Calculated properties

ordered In0.75Ga0.25P in I-42m, #121, (102) surface plane | RPBE | adsorption energy of C by RPBE: 3.91 eV